## Co5 Ga7 La1 (space group Imm2, no. 44)
r²SCAN results
resistivity times mean free path along worst axis: 24.2 ×10⁻¹⁶ Ω m²
spin polarisation of current: 65 %

## Co3AuSb12 (space group R-3)
r2SCAN+rVV10 results
states at the Fermi level per eV per atom of its element (Co 3d): 0.79
states at the Fermi level per eV per atom of its element (Au 5d): 0.28
states at the Fermi level per eV per atom of its element (Sb 5s): 0.077
states at the Fermi level per eV per atom of its element (Sb 5p): 0.26

## Cu3 Zr1 (space group Fm-3m, no. 225)
r²SCAN results
formation energy: -0.09 eV/atom

## Ru4 Si12 Y3 (space group Cmce, no. 64)
r²SCAN results
formation energy: -0.66 eV/atom

## H6 Ru1 Sr2 (space group Fm-3m, no. 225)
HSE results
calculated least direct gap: 3.69 eV
calculated band gap with spin-orbit coupling: 3.56 eV

## Ca2 Cs3 I7 (space group I4/mmm, no. 139)
r2SCAN+rVV10 results
field gradient Vzz (Ca): -0.37 ×10²¹ V/m²
field gradient's asymmetry (Ca): 0.00
quadrupole coupling size (Ca): 0.367 MHz
highest NQR line (Ca): 0.079 MHz

## Bi1 In1 S3 (space group Ama2, no. 40)
r2SCAN+rVV10 results
hole mass (along a): 0.73 m_e
hole mass (along b): 1.4 m_e
hole mass (along c): 2.4 m_e

## Cl6 Cs2 Ni1 Pb1 (space group Fm-3m, no. 225)
HSE results
calculated band gap: 3.39 eV